First-principles data

1. hexagonal lanthanum oxide, defect pair of silicon on the lanthanum site and fluorine on the oxygen site (Si_La–F_O), charge 0, on the O site with 4 La at 2.37 to 2.45 Å: DFT-r2SCAN (remark: such values missed their lab check, which had only other elements) initial-state La 3d binding-energy shift from the perfect crystal (mean over 2 atoms 3.4 Å from the defect's centre) 0.14 eV, initial-state La 3d binding-energy shift from the perfect crystal (one atom 3.5 Å from the defect's centre) 0.13 eV, initial-state La 3d binding-energy shift from the perfect crystal (mean over 2 atoms 4.1 Å from the defect's centre) 0.11 eV, initial-state La 3d binding-energy shift from the perfect crystal (mean over 2 atoms 4.6 Å from the defect's centre) -0.04 eV, initial-state La 3d binding-energy shift from the perfect crystal (mean over 2 atoms 5.4 Å from the defect's centre) -0.38 eV